{"formula": "Sr₂Y₄Au₄ZnAgIn₆", "sg": "Imm2, #44", "xc": "HISS", "theoretical bandgap [eV]": 0.00}
{"formula": "ordered Ti₅Ta₀.₅Nb₀.₅", "sg": "C2/m, #12", "case": "+3.6% isotropic strain within the (001) plane", "xc": "r²SCAN+rVV10", "theoretical bandgap [eV]": 0.00}
{"formula": "C₇H₃AtN₄", "sg": "P2₁, #4", "case": "1.5 GPa", "xc": "RS-DDH", "theoretical bandgap [eV]": 3.88}
{"formula": "Cs₃TbF₆", "sg": "Fm3̄m, #225", "xc": "HSE06+SOC", "theoretical bandgap [eV]": 4.69}
{"formula": "CaTiSeO₆", "sg": "P312, #149", "case": "constrained to the CaGeSeO₆ lattice", "xc": "HSE06", "theoretical bandgap [eV]": 4.13}
{"formula": "BeHg2Te3", "sg": "Cmc21", "xc": "HSE06", "theoretical bandgap [eV]": 1.18}
{"formula": "ordered SnS₀.₅Se₁.₅", "sg": "C2/m, #12", "case": "C2/m-ordered, unlike-pair fraction 46%", "xc": "optB88-vdW", "theoretical bandgap [eV]": 1.44}
{"formula": "β-O", "sg": "R-3m", "case": "+2% biaxial strain in the (0001) plane, other dimensions held", "xc": "HSEsol", "theoretical bandgap [eV]": 4.28}